Experimentally, Ta2N (P63/mmc) has a cohesive energy of 7.98 eV per atom (atomization enthalpy at 298 K, thermochemical cycle). Experimentally, Ta2N (hexagonal L'3, P63/mmc) has a density of 15.86 g/cm³ (X-ray density). DFT (PBE) predicts that the tantalum nitride Ta₂N [Pnnm, #58] has a density of 15.47 g/cm3, a ΔE vs. competing phases of 32 meV/atom, an E_coh of 8.06 eV atom⁻¹ and a total DOS at the Fermi energy of 0.43 per eV per atom.